Calculated properties

According to r²SCAN+rVV10, a disordered solid solution of InAsSb (Sb content 62.2%) (F-43m, #216) has a mean nearest neighbour distances (In–As) of 2.66 Å and a mean nearest neighbour distances (In–Sb) of 2.81 Å.
According to r2SCAN, the LaCuOSe (102) surface (P4/nmm, #129) (terminated by CuO over Se, from the bulk band edges) has an ionization energy of 3.91 eV.
At the r²SCAN with HSE06 band edges level, a silver substitutional on potassium in K3P6N11 (P4132, #213) (4a site (0.38, 0.38, 0.38), in equilibrium with the host's decomposition products) shows a formation energy with Fermi level in mid gap of 2.53 eV.
At the HSE06 level, Hf on Al's site next to Ti on Al's site in wurtzite AlN (P63mc) shows a transition level above valence band (+2/+1) of 2.84 eV, a transition level below conduction band (+2/+1) of 2.75 eV, a transition level above valence band (+1/0) of 4.15 eV, a transition level below conduction band (+1/0) of 1.45 eV, a transition level above valence band (0/-1) of 5.04 eV and a transition level below conduction band (0/-1) of 0.56 eV.
At the r2SCAN level, the (110) surface of Zn2SiO5 (Imm2) (ending in half a plane of O over ZnO, from the bulk band edges) shows an ionization energy of 7.07 eV.
According to r²SCAN with HSE06 band edges, N vacancy in BN (F-43m) (remark: further charges may be stable) has a zero phonon line (hole capture at charge -3) of 4.17 eV, a relaxation energy (hole capture at charge -3) of 0.55 eV, a mean phonon energy (hole capture at charge -3) of 106 meV, a lower bound on the Huang Rhys factor (hole capture at charge -3) of 5.1, a classical barrier to nonradiative capture (hole capture at charge -3) of 6.03 eV and an emission peak if radiative (hole capture at charge -3) of 3.63 eV.
At the r2SCAN level, the Sr2Ga2S5 (001) surface (Pbca, #61) (terminated by S over Sr) shows a surface energy of 0.68 J/m².
At the r2SCAN level, a neutral vacant nickel site in Ni21Zn2B20 (I4/mmm, #139) (8j site at (0.24, 0.5, 0), Ni-rich conditions) shows a formation energy of 0.80 eV.
At the r²SCAN with HSE06 band edges level, a phosphorus substitutional on nitrogen in PtN2 (Pa-3, #205) (in equilibrium with the host's decomposition products) shows a formation energy with Fermi level at valence band top (charge 0) of 1.28 eV.
At the r2SCAN level, the HoAgSn (0001) surface (P63mc, #186) (terminated by half a plane of Ho over Ag) shows a work function of 2.32 eV.
According to r²SCAN+rVV10, a neutral vacant tellurium site in V2Te (P4/nmm, #129) (under tellurium-rich conditions) has a formation energy of 0.87 eV.
At the r²SCAN+U level, a neutral vacant strontium site in SrV2(P2O7)2 (P-1, #2) (under strontium-rich conditions) shows a formation energy of 7.65 eV.
According to r²SCAN with HSE06 band edges, a vacant oxygen site in In(SeO3)(OH) (P-1, #2) (2i position, fractional coordinates 0.14, 0.16, 0.71) (remark: further charges may be stable) has a unpaired electrons (charge +2) of 0.00, a unpaired electrons (charge +1) of 1 and a unpaired electrons (charge 0) of 0.00.
According to r²SCAN with HSE06 band edges, an arsenic antisite on the aluminum site in AgAl3As2Se2 (P-4m2, #115) (Wyckoff position 1d (0, 0, 0.5), growth conditions most favorable for the defect) (remark: further charges may be stable) has a formation energy with Fermi level in mid gap of 1.48 eV.
According to r²SCAN+rVV10 with HSE06 band edges, an indium substitutional on zinc in sphalerite ZnTe has a unpaired electrons (charge +1) of 0.00, a unpaired electrons (charge 0) of 1 and a unpaired electrons (charge -1) of 0.00.
According to r²SCAN+rVV10 with HSE06 band edges, a chlorine substitutional on selenium in CsAs2Se3 (Pnma, #62) (4c lattice site at (0.09, 0.25, 0.59) in reduced coordinates) has an emission width at 300 K (hole capture at charge 0) of 0.38 eV.